First-principles data

| Crystal | Space group | Method | Remark | Result |
|---|---|---|---|---|
| SrRuZn | P-6m2 | HSEsol | doubtful: it relaxed to a cell whose proportions differ from the given one's by over 8% | volume 21.7 Å³ per atom |
| TaSbO5 | P4/nmm | DFT (PBEsol) | - | bulk modulus 131 GPa |